Calculated properties

C9H11Cu2N15(011) (P-1), terminated by N (out of HN), with H, H, HN, H (out of HN) and C2H beneath, from the bulk band edges; r2SCAN+rVV10; IP: 5.58 eV
Ba2MgAl2As4 (barium magnesium aluminum arsenide) (C2/m), (100) surface, As-terminated, with Al beneath, from the bulk band edges; DFT-HSE06; conduction band minimum below the vacuum level: 3.55 eV